Computed values

Crystal, Symmetry, Method, Remark, Result
Rb4MnBr7, "C2/m, no. 12", r²SCAN+U+rVV10, -, electron mass (along a) 3.4 m_e; electron mass (along b) 15 m_e; electron mass (normal to the ab plane) 27 m_e
BaAg6In4, "P-6, no. 174", r2SCAN, "metallic, and in good metals electrons carry most of the heat", bulk over shear modulus 3.55; longitudinal sound speed 3.25 km/s; transverse sound speed 1.47 km/s; mean sound speed 1.66 km/s; Debye temperature 175 K; minimum lattice thermal conductivity 0.43 W/(m K)
CsMo(SO4)2, "P-3, no. 147", r²SCAN+U, -, "electrons per atom (filled shells, Cs 5p) 6.0; band centre from the valence band top (filled shells, Cs 5p) -6.58 eV; electrons per atom (filled shells, Mo 4d) 4.0; band centre from the valence band top (filled shells, Mo 4d) -2.71 eV; electrons per atom (filled shells, S 3p) 1.2; band centre from the valence band top (filled shells, S 3p) -7.34 eV"
Ba3Pu2MoO9, "P2/m, no. 10", HSE06, -, calculated least direct gap 0.53 eV
TlCu2O2(SeO4)2, "C2/m, no. 12", r2SCAN, -, "electrons per atom (filled shells, Tl 6s) 2.0; band centre from the Fermi level (filled shells, Tl 6s) -2.31 eV; electrons per atom (filled shells, Tl 6p) 0.4; band centre from the Fermi level (filled shells, Tl 6p) -3.24 eV; electrons per atom (filled shells, Cu 3d) 9.0; band centre from the Fermi level (filled shells, Cu 3d) -3.41 eV"
CaCu3Rh4O12, "Im-3, no. 204", r2SCAN, -, plasma frequency 1.23 eV; rms Fermi velocity 1.00 ×10⁵ m/s; resistivity times mean free path 35.5 ×10⁻¹⁶ Ω m²; spin polarisation of current -100 %
Ba2CeUO6, I4/m, r²SCAN+U, -, distance to the next valence band of its spin 2.91 eV; distance to the valence top of the other spin 1.65 eV
Mg5VCl12, "C2/m, no. 12", r²SCAN+U+rVV10, -, nearest neighbours (Mg–Cl) 2.50 Å; nearest neighbours (V–Cl) 2.50 Å
CaY5Au6, "Cmmm, no. 65", r2SCAN, -, permittivity at 633 nm (ε1) -4.3; permittivity at 633 nm (ε2) 5.5
Pt2TeSe, "R3m, no. 160", r²SCAN+rVV10, -, colour CIELAB (L*) 82; colour CIELAB (a*) -4; colour CIELAB (b*) 2; colour CIELAB (C*) 5
LaAmO4, "R-3m, no. 166", r2SCAN, -, interband ε2 (0.5 eV) 9.9; interband ε2 (0.75 eV) 3.1; interband ε2 (1 eV) 5.3; interband ε2 (1.25 eV) 3.9; interband ε2 (1.5 eV) 6.1; interband ε2 (2 eV) 4.4
Cs2CdSnTe4, "I-42m, no. 121", r²SCAN+rVV10, -, shear modulus 10.8 GPa; Young's modulus 27.2 GPa; Poisson ratio 0.26; density 5.39 g/cm³; hydrostatic bulk modulus 18.7 GPa; universal anisotropy index 0.46
Y8Ge3PSe3, "R-3m, no. 166", r²SCAN+rVV10, -, interband ε2 (0.5 eV) 26; interband ε2 (0.75 eV) 15; interband ε2 (1 eV) 12; interband ε2 (1.25 eV) 12; interband ε2 (1.5 eV) 12; interband ε2 (2 eV) 11
Sr5Sn2P6, "Pbam, no. 55", r²SCAN+rVV10, -, mean Bader charge (Sr) 1.44 e; mean Bader charge (Sn) 0.81 e; mean Bader charge (P) -1.47 e
InTi4N2S, P-6m2, r2SCAN, -, nearest neighbours (Ti–N) 2.08 Å; nearest neighbours (Ti–S) 2.47 Å; nearest neighbours (In–Ti) 2.99 Å
YPt2CuSi2, "P-3m1, no. 164", HSE06, -, calculated band gap 0.00 eV